First-principles data

cadmium zinc oxide CdZn4O5 [No. 8]; PBE; hole mass (harmonic mean over directions): 0.231 m_e